First-principles data

B2 VRu (Pm-3m) was studied in PET-OMat-S (machine-learned potential), where its ΔHf equals -0.22 eV/atom.

Within SevenNet-0 (machine-learned potential), La2AlRuO6 (R-3) is found to have a ΔHf of -2.70 eV/atom.

Within PBE, Ca₅Ni₉P₇ (P6̄, #174) is found to have a ΔHf of -0.79 eV/atom.

Within r²SCAN, Y2C3 (I-43d) is found to have a ΔHf of -0.48 eV/atom.

LuInN₂ (P4/mmm, #123) was studied in PBEsol, where its ΔHf equals -0.84 eV/atom.

AgCuIn₄ (I422, #97) was studied in r²SCAN (remark: doubtful: it includes the strain energy of another functional's geometry), where its ΔHf equals 0.00 eV/atom.

When LiHS (phase not stated) is measured, the formation enthalpy is -254.4 kJ/mol. LiHS (Ama2, #40) was studied in r²SCAN, where its ΔHf equals -0.89 eV/atom.

MoNb₇N₈ (P2/m, #10) was studied in PBE (remark: doubtful: it includes the strain energy of another functional's geometry), where its ΔHf equals -0.87 eV/atom.